Simulation summary

| compound | symmetry | method | result |
|---|---|---|---|
| rhombohedral Mn$_{3}$TeO$_{6}$ (trimanganese tellurate) | R$\bar{3}$ | r2SCAN+U | electron DOS mass m$_{de}$ 0.39 mₑ; effective density of states in the conduction band at 300 K 6.1e+18 per cm³; energy separation to the next conduction band of the same spin 0.99 eV; hole effective mass 6.0 mₑ; hole DOS effective mass 5.1 mₑ; effective DOS N$_{v}$ (T = 300 K) 2.8e+20 per cm³ |
| triclinic C$_{5}$H$_{6}$ClNO$_{5}$ | P$\bar{1}$ | r2SCAN+rVV10 | electron DOS mass m$_{de}$ 4.8 mₑ; effective density of states in the conduction band at 300 K 2.7e+20 per cm³; gap to the next-higher conduction band 0.10 eV; hole effective mass 3.8 mₑ; hole DOS effective mass 8.0 mₑ; effective DOS N$_{v}$ (T = 300 K) 5.7e+20 per cm³ |
| rhombohedral Li$_{4}$HoTm$_{3}$S$_{8}$ | R$\bar{3}$m | r2SCAN | electron DOS mass m$_{de}$ 1.1 mₑ; effective density of states in the conduction band at 300 K 2.8e+19 per cm³; gap to the next-higher conduction band 0.00 eV; hole effective mass 0.95 mₑ; hole DOS effective mass 2.8 mₑ; effective DOS N$_{v}$ (T = 300 K) 1.2e+20 per cm³ |
| monoclinic K$_{2}$FeO$_{3}$ | C2/c | r2SCAN+U | electron DOS mass m$_{de}$ 11 mₑ; effective density of states in the conduction band at 300 K 9e+20 per cm³; energy separation to the next conduction band of the same spin 1.51 eV; hole effective mass 4.2 mₑ; hole DOS effective mass 8.1 mₑ; effective DOS N$_{v}$ (T = 300 K) 5.8e+20 per cm³ |
| AcReO4F2 | P1 | r2SCAN | electron DOS mass m$_{de}$ 8.6 mₑ; effective density of states in the conduction band at 300 K 6.3e+20 per cm³; gap to the next-higher conduction band 0.02 eV; hole effective mass 7.0 mₑ; hole DOS effective mass 12 mₑ; effective DOS N$_{v}$ (T = 300 K) 1.1e+21 per cm³ |
| rhombohedral Ni$_{2}$FeNbO$_{6}$ | R3 | r2SCAN+U | electron DOS mass m$_{de}$ 33 mₑ; effective density of states in the conduction band at 300 K 4.7e+21 per cm³; energy separation to the next conduction band of the same spin 0.00 eV; hole effective mass 6.2 mₑ; hole DOS effective mass 11 mₑ; effective DOS N$_{v}$ (T = 300 K) 9.7e+20 per cm³ |
| Na5Nd4Ge4O16F | I-4 | r2SCAN | electron DOS mass m$_{de}$ 0.47 mₑ; effective density of states in the conduction band at 300 K 8e+18 per cm³; gap to the next-higher conduction band 1.48 eV; hole effective mass 12 mₑ; hole DOS effective mass 12 mₑ; effective DOS N$_{v}$ (T = 300 K) 1e+21 per cm³ |
| monoclinic Ba$_{4}$SnI$_{4}$ | C2/m | r2SCAN+rVV10 | electron DOS mass m$_{de}$ 0.54 mₑ; effective density of states in the conduction band at 300 K 1e+19 per cm³; gap to the next-higher conduction band 0.67 eV; hole effective mass 1.2 mₑ; hole DOS effective mass 2.4 mₑ; effective DOS N$_{v}$ (T = 300 K) 9.2e+19 per cm³ |